Calculated properties

Compound & Symmetry & Functional & Result \\
\hline
CoLa2P & Amm2 & r2SCAN & imaginary dielectric function ε2 (interband only) at 0.5 eV 37; imaginary dielectric function ε2 (interband only) at 0.75 eV 23; imaginary dielectric function ε2 (interband only) at 1 eV 32; imaginary dielectric function ε2 (interband only) at 1.25 eV 30; imaginary dielectric function ε2 (interband only) at 1.5 eV 22; imaginary dielectric function ε2 (interband only) at 2 eV 14 \\
Mn3Sc2Si & P6_3/mmc & r2SCAN & imaginary dielectric function ε2 (interband only) at 0.5 eV 48; imaginary dielectric function ε2 (interband only) at 0.75 eV 36; imaginary dielectric function ε2 (interband only) at 1 eV 33; imaginary dielectric function ε2 (interband only) at 1.25 eV 29; imaginary dielectric function ε2 (interband only) at 1.5 eV 26; imaginary dielectric function ε2 (interband only) at 2 eV 19 \\
In2ZrLa & P4/mmm & r2SCAN & imaginary dielectric function ε2 (interband only) at 3 eV 15; imaginary dielectric function ε2 (interband only) at 5 eV 11 \\
Hf2CuGa & Amm2 & r2SCAN & imaginary dielectric function ε2 (interband only) at 3 eV 8.3; imaginary dielectric function ε2 (interband only) at 5 eV 9.7 \\
NbW5Mo6 & Immm & r2SCAN & imaginary dielectric function ε2 (interband only) at 0.5 eV 37; imaginary dielectric function ε2 (interband only) at 0.75 eV 31; imaginary dielectric function ε2 (interband only) at 1 eV 32; imaginary dielectric function ε2 (interband only) at 1.25 eV 30; imaginary dielectric function ε2 (interband only) at 1.5 eV 31; imaginary dielectric function ε2 (interband only) at 2 eV 22 \\
NiCo & Pmmn & r2SCAN & imaginary dielectric function ε2 (interband only) at 0.5 eV 46; imaginary dielectric function ε2 (interband only) at 0.75 eV 40; imaginary dielectric function ε2 (interband only) at 1 eV 36; imaginary dielectric function ε2 (interband only) at 1.25 eV 33; imaginary dielectric function ε2 (interband only) at 1.5 eV 34; imaginary dielectric function ε2 (interband only) at 2 eV 30 \\
IrAsTe4 & P2/m & r2SCAN+rVV10 & imaginary dielectric function ε2 (interband only) at 3 eV 17; imaginary dielectric function ε2 (interband only) at 5 eV 6.1 \\
Al2Ir6B & Fm-3m & r2SCAN & imaginary dielectric function ε2 (interband only) at 3 eV 19; imaginary dielectric function ε2 (interband only) at 5 eV 10 \\
Cu5Pt6Nb & Cmmm & r2SCAN & imaginary dielectric function ε2 (interband only) at 0.5 eV 77; imaginary dielectric function ε2 (interband only) at 0.75 eV 48; imaginary dielectric function ε2 (interband only) at 1 eV 42; imaginary dielectric function ε2 (interband only) at 1.25 eV 38; imaginary dielectric function ε2 (interband only) at 1.5 eV 36; imaginary dielectric function ε2 (interband only) at 2 eV 29 \\
Ta4Al5 & I4/mmm & r2SCAN & imaginary dielectric function ε2 (interband only) at 0.5 eV 67; imaginary dielectric function ε2 (interband only) at 0.75 eV 52; imaginary dielectric function ε2 (interband only) at 1 eV 43; imaginary dielectric function ε2 (interband only) at 1.25 eV 29; imaginary dielectric function ε2 (interband only) at 1.5 eV 25; imaginary dielectric function ε2 (interband only) at 2 eV 17 \\
manganese aluminum & P4/nmm & r2SCAN & imaginary dielectric function ε2 (interband only) at 3 eV 16; imaginary dielectric function ε2 (interband only) at 5 eV 11 \\
CrMn2Pt & P4/mmm & r2SCAN & imaginary dielectric function ε2 (interband only) at 0.5 eV 3.6; imaginary dielectric function ε2 (interband only) at 0.75 eV 5.7; imaginary dielectric function ε2 (interband only) at 1 eV 8.9; imaginary dielectric function ε2 (interband only) at 1.25 eV 20; imaginary dielectric function ε2 (interband only) at 1.5 eV 36; imaginary dielectric function ε2 (interband only) at 2 eV 30 \\